Simulation summary

- CdSe in P42/mnm, +1.5% biaxial strain in the (100) plane: PET-OMat-S (machine-learned potential) E_strain 2.133 meV per atom, direction-averaged in-plane stress σ_ip (positive for tension) 0.738 GPa
- trigonal In3Pd2 in P-3m1, #164, -3% biaxial strain in the (10-10) plane: PET-OMAD-S (machine-learned potential) E_strain 18.80 meV per atom, direction-averaged in-plane stress σ_ip (positive for tension) -5.294 GPa
- cubic InLu3C in Pm-3m, #221, +1.6% biaxial strain in the (110) plane: PET-OMat-S (machine-learned potential) E_strain 6.874 meV per atom, direction-averaged in-plane stress σ_ip (positive for tension) 3.064 GPa
- triclinic LuSeO3F in P-1, #2, -0.5% biaxial strain in the (001) plane: PET-OMat-S (machine-learned potential) (remark: doubtful) E_strain 0.297 meV per atom, direction-averaged in-plane stress σ_ip (positive for tension) -0.609 GPa